{"compound": "molybdenum hemicarbide (Mo2C)", "space_group": "Pbcn", "system": "vacancy-mediated germanium diffusion, on Mo's site, paired with a vacancy of Mo, axes a < c < b", "method": "r2SCAN", "Bader charge on Ge in the most stable configuration [e]": 0.33, "m_Ge, lowest-energy state [μ_B]": 0, "defect relaxation volume in the ground state [Å3]": -1.8, "d_min(Ge-C) in the lowest-energy configuration [angstrom]": 2.02, "d_min(Ge-Mo) in the lowest-energy configuration [angstrom]": 2.47}
{"compound": "wurtzite zinc monoxide", "space_group": "P63mc", "system": "complex formed by a silver dopant on a zinc site and a sodium dopant on a zinc site (AgZn–NaZn), charge -1, spin 1/2, about Cs symmetry, nucleus: O with 4 Zn at 1.96 to 1.98 Å, 4.9 Å from the atom with the most spin, mean of 2 alike", "method": "DD-PBE0 on HSE06 geometries", "remark": "sensitive to the k-mesh", "isotropic ¹⁷O HFCC [MHz]": -2.09, "uniaxial hyperfine constant b of the oxygen-17 nucleus (A∥ = a + 2b) [MHz]": -1.47, "¹⁷O quadrupole coupling constant [MHz]": 0.44, "N↑ − N↓ in the atom's Voronoi cell [electrons]": 0.007}
{"compound": "monoclinic hafnium dioxide", "system": "complex formed by a niobium dopant on a hafnium site and an yttrium dopant on a hafnium site (NbHf–YHf), charge +1, spin 1/2, about C1 symmetry, nucleus: Nb with 7 O at 1.88 to 2.24 Å, part of the defect, 3.71 Å from the atom with the most spin", "method": "r2SCAN on HSE06 geometries", "remark": "not checked against measurements; the sign means little, as η is near 1", "⁹³Nb quadrupole coupling constant e²Qq/h [MHz]": -66.1}
{"compound": "CaMgSi2O6 (amorphous)", "system": "one He atom, at one cell's lowest site, centred 2.9 Å from the nearest atom of the undisturbed glass, closest contact He to O 2.91 Å", "method": "PBE0-D3(BJ) on r2SCAN+rVV10 geometries", "remark": "not checked against measurements; a learned potential made the glass", "gas insertion energy E_ins (w.r.t. the free gas, negative for binding) [eV]": -0.06}
{"compound": "amorphous In-Ga oxide (In:Ga = 1:5)", "system": "O atom (bonded to 1 In and 2 Ga; 2.56 Å from the defect) at an O vacancy (charge 0; the missing O was bonded to 2 In and 2 Ga; nearest metals Ga at 1.0 Å, Ga at 2.2 Å, In at 2.2 Å, In at 2.8 Å and Ga at 3.2 Å)", "method": "r2SCAN", "remark": "such values missed their lab check; a learned potential made the glass", "oxygen-17 quadrupolar coupling C_Q [MHz]": 5.50, "quadrupole asymmetry parameter η": 0.47}
{"compound": "cubic indium sesquioxide", "system": "complex formed by a zinc dopant on an indium site and a zirconium dopant on an indium site (ZnIn–ZrIn), charge +1, spin 1/2, on the In site with 6 O at a mean 2.19 Å and the In site with 6 O at a mean 2.19 Å, about C1 symmetry, nucleus: In with 6 O at 2.15 to 2.19 Å, 2.17 Å from the atom with the most spin", "method": "r2SCAN on HSE06 geometries", "remark": "the isotropic part lacks core polarization", "isotropic part of the ¹¹⁵In hyperfine interaction [MHz]": -114, "axial hyperfine parameter b for indium-115 (with A∥ = a + 2b) [MHz]": -3.31}
{"compound": "hydrogen adatom on fluorine-precovered iridium (211) (12.8 × 10¹⁴ F atoms/cm²)", "system": "1.09 nm² cell", "method": "rev-vdW-DF2", "shortest H-Ir distance (adsorbate H, surface Ir) [angstrom]": 1.71}
{"compound": "a single Al adatom on bare MgO(100)", "method": "r2SCAN+rVV10", "distance to the closest O atom at the energetically most favorable site [angstrom]": 1.88, "vertical distance above the outermost atom of the clean surface, at the minimum-energy site [angstrom]": 2.07, "q_Bader at the most stable adsorption site [e]": 0.16, "absolute value of the Hirshfeld-projected spin moment on the adatom, most stable site [μ_B]": 0.54}
{"compound": "a-In-Zn-O (cation ratio In:Zn = 1:2)", "system": "O atom (bonded to 2 In and 2 Zn; 3.29 Å from the defect) at an O vacancy holding one H (charge +1; as H on metal; the missing O was bonded to 4 Zn; nearest metals Zn at 1.8 Å, Zn at 1.8 Å, Zn at 2.0 Å, Zn at 2.4 Å and Zn at 3.1 Å)", "method": "LAK on r2SCAN geometries", "remark": "such values missed their lab check; a learned potential made the glass", "oxygen-17 quadrupolar coupling C_Q [MHz]": 1.26}
{"compound": "O vacancy near the interface of amorphous HfO2 on single-layer MoS2", "system": "2.1 Å into the amorphous HfO2 from interface 1, total charge +2, reaction: H in the O vacancy + H on a nearby anion → the vacancy + H2", "method": "r2SCAN+rVV10 + transition-state theory with a kT/h prefactor", "remark": "one path at one site in one model; not checked against measurements", "log10(kf/s⁻¹) with zero-point energy correction at 125 °C": 6.8, "log10(kf/s⁻¹) with zero-point energy correction at 400 °C": 9.5, "log10(k_reverse [s⁻¹]) at 125 °C, incl. ZPE": 11.0, "log10(k_reverse [s⁻¹]) at 400 °C, incl. ZPE": 12.0}
{"compound": "Y:Hf0.75Zr0.25O2 in the antipolar Pbca phase, 12.5 cation% Y, with compensating V_O on 3.12% of O sites", "system": "stress-free, one quasi-random Hf21Zr7Y4O62 cell", "method": "r2SCAN+rVV10", "ECN of O": 3.4, "d_mean(O), bond length [angstrom]": 2.141}
{"compound": "clean copper (100) surface", "system": "ordered monolayer of the carboxylic acid C7HF5O2 (R-COOH → RCOO* + ½ H2, R = pentafluorophenyl)", "method": "optB88-vdW on rev-vdW-DF2 geometries", "remark": "not checked against measurements; a small difference, which magnifies errors", "differential reaction energy per molecule from 2.63 to 3.16 molecules/nm² (negative = favorable) [eV]": -1.9, "differential reaction energy per molecule from 3.16 to 3.94 molecules/nm² (negative = favorable) [eV]": -1.8}
{"compound": "a C vacancy near the interface of SiO2 on 4H-SiC(1-100)", "system": "0.2 Å into the 4H-SiC from interface 1, at a site bonded to 1 O + 3 Si", "method": "HSE06", "remark": "one site in one model; shallow levels aren't counted; the defect moves or rebonds away from this site; its rebonding leaves an atom further out short of a bond", "stable charge state q at EF = EV (4H-SiC) [e]": 1, "equilibrium charge state at EF = EC in 4H-SiC [e]": 0.00}
{"compound": "diamond (carbon)", "system": "complex formed by arsenic at a substitutional site and a carbon vacancy (AsC–VC), net spin 2 μB at charge +1 and 1 μB at charge 0", "method": "DD-r2SCAN", "remark": "such values missed their lab check", "PL band width W(0 K) for hole capture by the 0 state [eV]": 0.23}
{"compound": "interstitial hydrogen in amorphous indium tungsten zinc oxide (In:W:Zn = 3:1:2)", "system": "charge -1, as a hydroxyl whose O is bonded to Zn at 1.97 Å, Zn at 2.07 Å, In at 2.28 Å, with the next O 1.79 Å from H", "method": "r2SCAN", "remark": "a learned potential made the glass; this method's wavenumbers just missed their lab check", "calculated harmonic O-H stretch frequency [cm^-1]": 3336, "O–H bond length [angstrom]": 0.985, "q_Bader(H) [e]": 0.60}
{"compound": "molybdenite (molybdenum(IV) sulfide)", "space_group": "P63/mmc", "system": "complex formed by a chlorine dopant on a sulfur site and a selenium dopant on a sulfur site (ClS–SeS), 2H polytype, at the measured lattice, charge +1, atom: Mo with 4 S at 2.39 to 2.40 Å, 1 Cl at 2.46 Å and 1 Se at 2.52 Å, 2.5 Å from the defect", "method": "r2SCAN ΔSCF", "remark": "such values missed their lab check, which had only other elements", "Mo 3d XPS chemical shift relative to the defect-free host [eV]": 0.53, "Mo 3d initial-state CLS vs. defect-free bulk [eV]": 0.58, "final-state contribution to the Mo 3d core-level shift relative to the perfect crystal [eV]": -0.05}
{"compound": "CH2CNH–NiSi(010) adsorption system (nickel/silicon surface termination, Miller indices in the b < a < c setting)", "method": "detailed balance with unit sticking on rev-vdW-DF2", "remark": "this method missed its lab check on binding energies", "log10 of the desorption rate constant in s⁻¹ at 200 °C": -10.9, "log10 of the desorption rate constant in s⁻¹ at 300 °C": -5.8, "log10 of the desorption rate constant in s⁻¹ at 400 °C": -2.2}
{"compound": "niobium(III) nitride (NbN)", "space_group": "P-6m2", "system": "vacancy-mediated nickel diffusion, on Nb's site, paired with a vacancy of Nb", "method": "r2SCAN", "Bader charge on Ni in the most stable configuration [e]": 0.63, "m_Ni, lowest-energy state [μ_B]": 0, "defect relaxation volume in the ground state [Å3]": -5.2, "d_min(Ni-N) in the lowest-energy configuration [angstrom]": 1.88}
{"compound": "reaction AlH3(N(CH3)3)* → AlH2(N(CH3)3)* + H* on Al-terminated RuAl(100) precovered with 3.1 (Cp) per nm²", "system": "1.61 nm² cell", "method": "harmonic transition-state theory on RPBE//rev-vdW-DF2", "remark": "may be too fast, as any rise to the separated fragments isn't counted; the reactant is unbound in this method, so this means little", "log10 kf(200 °C) in s⁻¹": 2.4, "log10 kf(300 °C) in s⁻¹": 4.4, "log10 kf(400 °C) in s⁻¹": 5.8}
{"compound": "alpha-aluminium oxide", "system": "complex formed by a germanium dopant on an aluminum site and a magnesium dopant on an aluminum site (GeAl–MgAl), in its lowest form at each charge", "method": "HSE06", "remark": "the supercell may bias an open shell's anisotropy; not checked against measurements", "change in formation energy per unit tensile biaxial strain in the (001) plane for charge state +1 with the Fermi level at the valence band maximum [meV/%]": -88, "strain sensitivity of the defect formation energy under [100] uniaxial tensile stress, signed minimum over orientations (q = +1, Fermi level at VBM) [meV/%]": -46, "upper limit over orientations of the formation energy vs. tensile strain slope, uniaxial stress along [100], charge +1, Fermi energy at the valence band edge [meV/%]": -3}
{"compound": "gas-phase reaction Al(CH3CH(CH3)O)(CH3)2 + SiCl(OSiH3)3 → Al(CH3)2Cl + Si(OSiH3)3(OCH(CH3)2)", "system": "second reactant: a molecular model of a chloride; surface modeled: silica", "method": "transition-state theory with Eckart tunneling on ωB97M-V//ωB97X-D3(BJ)", "remark": "not checked against measurements; overstated, as the saddle lies below the reactants", "common logarithm of the limiting high-pressure reaction probability per collision at 100 °C": -4.9, "common logarithm of the limiting high-pressure reaction probability per collision at 200 °C": -5.7, "common logarithm of the limiting high-pressure reaction probability per collision at 300 °C": -6.1, "common logarithm of the limiting high-pressure reaction probability per collision at 400 °C": -6.3}
{"compound": "a-In-Ga-O (cation ratio In:Ga = 1:1)", "system": "O atom (neighbours In at 2.07 Å (which has 6 O), In at 2.08 Å (6 O), In at 2.11 Å (6 O)), defect-free, quenched sample 7, 1 eV broadening, energy scale calibrated to ZnO's measured peak", "method": "LAK with a full core hole on r2SCAN geometries", "remark": "such values missed their lab check; a learned potential made the glass", "O K-edge absorption onset at a cross section of 0.25 Mb [eV]": 531.36, "O K-edge XAS centroid (528–548 eV) [eV]": 538.33, "E_peak (O K-edge XAS, peak 1 of 2) [eV]": 533.0, "O K-edge XAS peak position (peak 2 of 2) [eV]": 537.4}
{"compound": "the reaction Ru(Me-amd)2(CO)2* → Ru(CH3NC(CH3)NCH2)(Me-amd)(CO)2* + H* on Ru(0001) precovered with 12.6 Si per nm²", "system": "1.59 nm² cell, Me-amd: N,N'-dimethylacetamidinate", "method": "RPBE//rev-vdW-DF2", "remark": "the layer has a lower arrangement that the search missed; the surface itself rearranges; the search may have missed a lower arrangement of the layer; the clean surface was searched harder than the layer; it binds differently on the clean surface; the clean surface's cell may differ in width", "difference in gas-referenced transition-state energy between the covered and clean surfaces (covered − clean) [eV]": 1.16}
{"compound": "an interstitial O2 molecule in amorphous Ga-Zn oxide (Ga:Zn = 1:1)", "system": "at a site beside a void where it rests at charge 0 as a triplet O2 molecule, with O bonded to Zn at 2.36 Å, and O bonded to no metal, Fermi level at the conduction band minimum, against O2 gas", "method": "HSE06", "remark": "a learned potential made the glass; not checked against measurements, and a related check on crystals missed; without dispersion; one site in one model", "defect formation energy E^f[X^q] for q = 0 [eV]": 0.88, "defect formation energy E^f[X^q] for q = -1 [eV]": -0.20, "defect formation energy E^f[X^q] for q = -2 [eV]": -1.01}